First-principles data

When calcium yttrium chromium oxide (CaYCr₂O₈) (F222) is calculated with r²SCAN+U, the field gradient Vzz (Ca) is -0.27 ×10²¹ V/m², the field gradient's asymmetry (Ca) is 0.36, the quadrupole coupling size (Ca) is 0.271 MHz, the highest NQR line (Ca) is 0.057 MHz, the field gradient Vzz (Y) is 6.80 ×10²¹ V/m² and the field gradient's asymmetry (Y) is 0.08.
We ran r²SCAN+rVV10 on potassium lanthanum osmium iodide (K₂La₆OsI₁₂) (P2₁/c) and found that its field gradient Vzz (K) is -0.92 ×10²¹ V/m², its field gradient's asymmetry (K) is 0.59, its quadrupole coupling size (K) is 1.35 MHz and its highest NQR line (K) is 0.712 MHz.
We ran DFT (r2SCAN) on ordered Ta₀.₅Nb₀.₅B (Amm2) and found that its field gradient Vzz (Ta) is 5.92 ×10²¹ V/m², its field gradient's asymmetry (Ta) is 0.09, its quadrupole coupling size (Ta) is 454 MHz, its highest NQR line (Ta) is 97.2 MHz, its field gradient Vzz (Nb) is 2.59 ×10²¹ V/m² and its field gradient's asymmetry (Nb) is 0.10.
When Mn3CoRu2As3 (Amm2) is calculated with DFT (r2SCAN), the field gradient Vzz (Co) is -1.86 ×10²¹ V/m², the field gradient's asymmetry (Co) is 0.09, the quadrupole coupling size (Co) is 18.9 MHz, the highest NQR line (Co) is 4.05 MHz, the field gradient Vzz (Ru) is 0.91 ×10²¹ V/m² and the field gradient's asymmetry (Ru) is 0.12.